compound & theory & remark & 0 K bond dissociation energy [eV] \\
\hline
vapor-phase elimination of atomic O from OsOF$_{3}$ to give OsF$_{3}$ & B2GP-PLYP-D3(BJ)//ωB97X-D3(BJ) & not checked against measurements & 5.59 \\